* theta-alumina, complex formed by a Hf atom occupying an Al lattice site and a Si atom occupying an Al lattice site, in its lowest form at each charge: DD-r2SCAN (remark: the supercell may bias an open shell's anisotropy; not checked against measurements) strain derivative of the defect formation energy, dE_f/dε, for biaxial tension in the (001) plane, q = -1, E$_{F}$ at the VBM -141 meV/%, rate of change of formation energy with axial tensile strain, stress applied along [100] only, charge -1, electron chemical potential at the valence band maximum 24 meV/%
* gas-phase insertion pathway from SiCl$_{4}$ + GeH$_{2}$ to GeH$_{2}$ClSiCl$_{3}$: r2SCAN-D4//ωB97X-D3(BJ) (remark: the same calculation in ωB97M-V missed its lab check on activation energies) enthalpy of activation at 298 K (singlet pathway, from separated reactants) -7.5 kJ mol⁻¹
* niobium nitride (Fm-3m), under a constant hydrostatic pressure of 8 GPa, in shear on (110) along [1-10], other stresses relaxed, stress and strain counted from the hydrostatic state: r2SCAN meta-GGA (remark: in r2SCAN the structure is unstable, or nearly so, even before it's strained) relative volume change at 19.2% shear strain 4.9 %, relative volume change at 21% shear strain 5.1 %
* vacant O site near the amorphous SiO$_{2}$/monolayer MoS$_{2}$ interface, 5.5 Å into the amorphous SiO2 from interface 2, at a site bonded to 2 Si: TASK (remark: one site in one model; one charge is only metastable; not converged with the cell's size; the same calculation in HSE06 missed its lab check) Fermi level at the +2/+1 charge-state crossover, relative to the monolayer MoS$_{2}$ VBM -0.21 eV, Fermi level at the +2/0 charge-state crossover, relative to the monolayer MoS$_{2}$ VBM -0.97 eV
* gallium phosphide, complex formed by a S atom occupying a P lattice site and a missing Ga atom, in its lowest form at each charge: HSE06 hybrid DFT (remark: not checked against measurements) change in defect formation energy at -1.5% volumetric strain under hydrostatic deformation, charge state -2, Fermi level at the VBM -104 meV, change in defect formation energy at +1.5% volumetric strain under hydrostatic deformation, charge state -2, Fermi level at the VBM 84 meV, E$_{f}$(ε) − E$_{f}$(0) for charge state q = -2 with E$_{F}$ at the VBM, biaxial strain ε = -2% in the (001) plane, most favorable orientation -353 meV, E$_{f}$(ε) − E$_{f}$(0) for charge state q = -2 with E$_{F}$ at the VBM, biaxial strain ε = +2% in the (001) plane, most favorable orientation -178 meV, E$_{form}$(ε = -1%) − E$_{form}$(ε = 0), uniaxial σ ∥ [110], q = -2, E$_{F}$ = E$_{V}$, lowest-energy orientation -164 meV, E$_{form}$(ε = +1%) − E$_{form}$(ε = 0), uniaxial σ ∥ [110], q = -2, E$_{F}$ = E$_{V}$, lowest-energy orientation -42 meV
* C (Fd-3m), Ag on C's site, charge -1, spin 1, about C3v symmetry, nucleus: C with 4 C at 1.47 to 1.56 Å, 2.64 Å from the atom with the most spin, mean of 3 alike: r2SCAN on HSE06 geometries (remark: in a test radical the isotropic part was over 25% off the all-electron value) A$_{iso}$(¹³C) -8.69 MHz, dipolar ¹³C hyperfine coupling constant T (A∥ = a$_{iso}$ + 2T) 0.43 MHz
* zircon-type ZrSiO$_{4}$, P atom occupying a Si lattice site, net spin 1 μB at charge 0 and 0 μB at charge -1, in a metastable form at charge 0: DD-r2SCAN (remark: one charge is never the lowest (negative U); it has rearranged away from the named sites; a lower electronic state was found; one vibration describes it poorly; such values missed their lab check) S$_{HR}$ in charge state 0, from the geometry of charge state -1 39, effective phonon energy ħΩ in charge state 0, along the 0/-1 configuration coordinate 74 meV, S$_{HR}$ in charge state -1, from the geometry of charge state 0 40, effective phonon energy ħΩ in charge state -1, along the 0/-1 configuration coordinate 54 meV, 0 K emission peak width (FWHM) for capture of a VBM hole by the -1 charge state 0.57 eV
* zinc oxide, complex formed by a Mg atom occupying a Zn lattice site and a Si atom occupying a Zn lattice site, charge +2, Cs symmetry, local vibrational mode: the 8th highest of 9 found about its light atoms, in a phonon gap: r2SCAN meta-GGA (remark: further local modes may be missing) mode kinetic energy fraction on the defect Mg 0.38, fractional contribution to the kinetic energy of the mode from one oxygen atom located 1.96 Å from the defect magnesium 0.10, kinetic energy distribution (KED) fraction for one zinc atom in the vicinity of the defect 0.08, fraction of the mode's kinetic energy on an O atom 1.94 Å from the defect's Mg (larger fraction of 2 such atoms) 0.04, fraction of the mode's kinetic energy on an O atom 1.94 Å from the defect's Mg (smaller fraction of 2 such atoms) 0.03, fractional contribution to the kinetic energy of the mode from one oxygen atom located 1.66 Å from the defect silicon 0.02
* gallium arsenide, complex formed by an As antisite on the Ga site and interstitial H, charge 0, spin 1/2, about C3v symmetry, nucleus: Ga with 4 As at 2.44 to 2.46 Å and 1 H at 2.62 Å, 2.46 Å from the atom with the most spin, mean of 3 alike: r2SCAN on HSE06 geometries (remark: this charge is never the stable one; the isotropic part lacks core polarization; in a test radical the isotropic part was over 25% off the all-electron value) gallium-69 contact hyperfine constant -22.8 MHz, ⁶⁹Ga anisotropic hyperfine parameter b (A∥ = a + 2b) -0.65 MHz
* dissociation of adsorbed SiH$_{2}$Cl$_{2}$ into adsorbed SiHCl$_{2}$ and H on the Ta-covered, Si-terminated TaSi$_{2}$(10-12) surface (17.7 Ta nm⁻²), 1.53 nm² cell: RPBE//rev-vdW-DF2 (remark: the surface itself rearranges; an adsorbed state may be short-lived; it may split as it lands; the layer has a lower arrangement that the search missed; the barrier may be far too high, as the path may not begin at the reactant's lowest pose; the saddle is mainly another motion than the bond's breaking; further bonds break past the saddle) activation barrier relative to the adsorbed reactant 2.85 eV
* La$_{2}$O$_{3}$(0001) (hexagonal phase, clean surface), C atom (in C2H6N; bonded to 3 H and N, and to La of the surface; C-N 1.45 Å, C-surface La 3.11 Å) of the adsorbed product of the step Hf(NMe2)4 → Hf(NMe2)3* + NMe2*, coverage 0.83 per nm²: PBEsol ΔSCF on r2SCAN+rVV10 geometries (remark: not checked against measurements; the product may have lower forms; a little less sure, as it converged slowly) C 1s binding-energy shift relative to gas-phase Hf(NMe2)4 (C bonded to 3 H and N), averaged over 8 atoms of this kind -0.69 eV
* germanium, Cu substitutional, at the measured lattice, charge -1, spin 1, about C3v symmetry, nucleus: Ge with 4 Ge at 2.45 to 2.46 Å, 8.0 Å from the atom with the most spin, mean of 6 alike: DD-PBE0 on HSE06 geometries (remark: the ground state is unsure; probably depends on the cell's size; sensitive to the k-mesh; the isotropic part lacks core polarization) isotropic component of the germanium-73 hyperfine tensor -0.49 MHz, ⁷³Ge anisotropic hf coupling A$_{aniso}$ (A∥ = A$_{iso}$ + 2A_aniso) -0.54 MHz
* wurtzite GaN (P63mc), Li on Ga's site next to Sn on Ga's site, in its lowest form at each charge: HSE06 hybrid DFT (remark: not checked against measurements) defect relaxation volume in charge state -1 at E$_{F}$ = E$_{VBM}$ 6.7 Å^3, relaxation volume ΔV$_{rel}$ of the -1 charge state, Fermi energy at the conduction band edge 0.6 Å^3, strain derivative of the defect formation energy, dE_f/dε, for biaxial tension in the (001) plane, q = -1, E$_{F}$ at the VBM -136 meV/%, rate of change of the formation energy with uniaxial-stress tensile strain along [100], q = -1, Fermi energy at the valence band edge, lowest value over orientations -47 meV/%, strain coefficient of the formation energy (tension positive) for uniaxial loading along [100] with free lateral relaxation, most positive over orientations, charge -1, Fermi level at E$_{V}$ -45 meV/%
* AlSb (F-43m) with Zn on 6.25% of the Al sites (1.1×10²¹ cm⁻³), periodic array of neutral dopants, at the undoped r2SCAN+rVV10 lattice, no spin-orbit coupling: HSE06 on r2SCAN geometries (remark: not checked against measurements) doped-to-undoped band velocity ratio at the Fermi surface, corrected for supercell band folding 1.02, unfolded spectral weight at the Fermi wave vector k$_{F}$ 86 %, Zn-projected weight of the band at E$_{F}$ 2.9 %, contribution of the replaced host atom to the band at the Fermi surface before doping 0.9 %
* near-interface N_O in an a-Al$_{2}$O$_{3}$/a-InGaZnO$_{4}$ stack, 0.6 Å into the amorphous InGaZnO4 from interface 2: r2SCAN meta-GGA (remark: one site in one model; shallow levels aren't counted; includes a wider rearrangement of the stack; a more oxidized form may be more stable; its depth differs with its charge) preferred charge state for a Fermi level at the valence band top of amorphous InGaZnO$_{4}$ 5 e, stable charge state at the CBM of amorphous InGaZnO$_{4}$ 0.00 e
* initially clean Ag(100) after adsorption of 18.1 F atoms per nm², reaction F(g) → F(surface), 1.33 nm² cell: r2SCAN+rVV10 (remark: this method missed its lab check; a rebuilt layer, which a real surface needn't reach) mean differential reaction energy over the range from zero to this coverage -3.52 eV
* 4H-SiC (P63mc), Si on C's site next to Ti on Si's site, 4H polytype, charge +3, spin 1/2, on the quasi-cubic site of C and the quasi-cubic site of Si, about Cs symmetry, nucleus: Ti with 2 Si at 2.25 to 2.29 Å and 4 C at 2.33 to 2.63 Å, part of the defect and with the most spin: DD-PBE0 on HSE06 geometries (remark: the ground state is unsure) Voronoi spin population of the atom 0.570 electrons
* intermediate in the aqueous cleavage of the Si-O bond of Si(C(CH3)3)(OH)2-OSiH3 (a cluster model of a low-k film or a silane's monolayer) by water, 3 further explicit waters, in pure water, associative path; at this point: adduct: B3LYP-D4/C-PCM r(Si–O_leaving) 1.770 Å
* amorphous mixed oxide of indium, gallium and zinc in the atomic proportions 1:3:2, Zn atom (bonded to 5 O; 3.17 Å from the defect) at an O vacancy (charge 0; the missing O was bonded to 1 In and 2 Ga; nearest metals Ga at 1.6 Å, Ga at 1.8 Å, In at 2.5 Å, Ga at 3.0 Å and Zn at 3.2 Å): HSE06 on r2SCAN geometries (remark: such values missed their lab check; a learned potential made the glass) electric quadrupole interaction constant C_Q(⁶⁷Zn) 20.9 MHz
* amorphous indium zinc oxide with an atomic In:Zn ratio of 1:5, Zn atom (bonded to 4 O; 3.71 Å from the defect) at an O vacancy with one H 3.5 Å away (charge -1; as H on metal; the missing O was bonded to 1 In and 3 Zn; the metals nearest to the vacant site are In at 1.6 Å, Zn at 1.9 Å, Zn at 2.6 Å, Zn at 2.6 Å and Zn at 3.0 Å): r2SCAN meta-GGA (remark: not checked against measurements; a learned potential made the glass; metals trap two of the electrons, and in HSE06 such forms are almost never as stable as charge +1; includes a lasting rearrangement of the glass; without the cell's charged background, about 0.2 eV higher per unit of positive charge; with the core hole its sign may differ) initial-state chemical shift of the Zn 1s binding energy from its mean in the defect-free film -0.09 eV, ΔE$_{B}$(Zn 1s, initial state) with respect to the same site in the defect-free cell 0.02 eV
* chlorinated (-111) facet of m-HfO$_{2}$ carrying 9.2 Cl per square nanometre, reaction Hf(CH3COO)* + 3 Cl* → Hf vacancy + HfCl3(CH3COO)(g) at a top Hf atom (originally bonded to 4 O and 3 Cl), 1.31 nm² cell: ωB97M-V//r2SCAN+rVV10 (remark: not checked against measurements; includes the strain of a crowded layer; may include a rearrangement of the surface) E$_{des}$ of the etch product 2.66 eV
* zinc-blende ZnS (F-43m), Te atom occupying a S lattice site: r2SCAN meta-GGA N$_{unpaired}$ (q = +1) 1, N$_{unpaired}$ (q = 0) 0.0
* the reactant complex of the gas-phase protolysis ZnCl2 + (CH3)2NNH2 → Zn(CH3N(CH3)NH)Cl + HCl, singlet: PBE0-D3(BJ)//ωB97X-D3(BJ) (remark: not checked against measurements) H$_{rel}$ (298 K, separated reactants as zero) -107.7 kJ mol⁻¹
* the gas-phase oxidative addition Ir(MeCp) + Cl2 → Ir(MeCp)Cl2: r2SCAN-D4//ωB97X-D3(BJ) (remark: the same calculation in ωB97M-V missed its lab check on transition metals' reaction enthalpies; strong spin-orbit coupling is left out) molar reaction enthalpy Δ$_{r}$H at T = 298 K -603.0 kJ mol⁻¹
* O vacancy with added 2 H near the interface of SiO2 on the polar faces of 4H-SiC (model 3), 0.8 Å into the amorphous SiO2 from interface 1, the Si face, (0001), of 4H-SiC against SiO2: HSE06 hybrid DFT (remark: one site in one model; not checked against measurements) ΔE$_{r}$ for passivation at E$_{F}$ = (E$_{c}$ + E$_{v}$)/2 of 4H-SiC (atoms exchanged with H$_{2}$ molecules, negative = exothermic) -0.38 eV
* Si(100)-(2×1), with one Br on each dimer atom, one impact of a neutral 25 eV Ne atom, incident along the normal, on a line that passes 0.93 Å from Br 2.1 Å above the top and 0.70 Å from Si at the top, slab at 0 K, depths below the host's highest atom, negative above it: r2SCAN molecular dynamics (remark: one trajectory, not a mean) kinetic energy of the projectile at t = 25.3 fs 16.35 eV, kinetic energy of the projectile at t = 30.5 fs 17.26 eV, kinetic energy of the projectile at t = 68.4 fs 5.54 eV, kinetic energy of the projectile at t = 113.5 fs 5.87 eV, kinetic energy of the projectile at t = 165.4 fs 5.85 eV, kinetic energy of the projectile at t = 208.8 fs 5.89 eV
* zinc telluride (F-43m), Zn-site Cd in the core of the 30° Zn-core Shockley partial, Burgers vector 1/6⟨112⟩, line along ⟨110⟩, glide plane (111), core structure: glide set, unreconstructed, one defect per 17.3 Å of line: r2SCAN meta-GGA (remark: this method missed its lab check in Si) defect–dislocation interaction energy, attraction counted as positive, Fermi energy 0.44 eV above the valence band edge 0.11 eV, defect–dislocation interaction energy, attraction counted as positive, Fermi energy 1.04 eV above the valence band edge 0.14 eV
* rutile tin dioxide, complex formed by a N atom occupying an O lattice site and a N atom occupying an O lattice site, charge -1, Cs but nearly C2h symmetry: RPBE at r2SCAN's lattice mean N–Sn distance over 3 neighbors of the defect N with the shorter nearest-Sn distance 2.071 Å, ⟨d(N–Sn)⟩ (3 neighbors, defect N with the larger minimum N–Sn distance) 2.071 Å
* amorphous mixed oxide of indium, gallium and zinc in the atomic proportions 2:3:1, O atom (neighbours Ga at 1.82 Å (which has 4 O), Ga at 1.84 Å (4 O), In at 2.25 Å (6 O)), defect-free, quenched sample 3, 1 eV broadening, energy scale calibrated to ZnO's measured peak: r2SCAN with a full core hole (remark: not checked against measurements; a learned potential made the glass) oxygen K-edge photoabsorption cross section at peak 1 of 2 1.07 Mb, oxygen K-edge photoabsorption cross section at peak 2 of 2 0.88 Mb
* zinc-blende ZnSe (F-43m), interstitial H, charge +1, no free-carrier scattering, 1e20 defects/cm³, 300 K, relaxation-time approximation: HSE06 (partly with r2SCAN force constants) + T-matrix and Boltzmann transport (remark: the same calculation in r2SCAN missed its lab check on dopants that give free carriers; the defect's scattering is probably a little low; rough, as an atom is too loosely held to be harmonic) frequency at which the cumulative κ$_{L}$ reaches 50% of its total 1.7 THz, phonon mean free path at 50% cumulative thermal conductivity 52 nm
* vacancy-compensated, anion-doped Pca2₁ ZrO$_{2}$ with N on 3.12% of anion sites and 1.56% of O sites empty, (111) film at +2% biaxial strain, Zr32O61N2 cell, uniform polarization reversal with the polar and spacer layers swapping roles: r2SCAN+rVV10 average anion displacement relative to the cations 0.498 Å, average effective charge carried by an anion during switching -1.99 e
* amorphous form of Ga$_{2}$O$_{3}$, Ga atom (bonded to 4 O; 3.42 Å from the defect) at an O vacancy (charge +2; the missing O was bonded to 4 Ga; nearest metals Ga at 2.1 Å, Ga at 2.1 Å, Ga at 2.3 Å, Ga at 2.4 Å and Ga at 3.1 Å): r2SCAN meta-GGA (remark: not checked against measurements; a learned potential made the glass; without the cell's charged background, about 0.2 eV higher per unit of positive charge; with the core hole its sign may differ) initial-state chemical shift of the Ga 1s binding energy from its mean in the defect-free film 0.28 eV, ΔE$_{B}$(Ga 1s, initial state) with respect to the same site in the defect-free cell 0.20 eV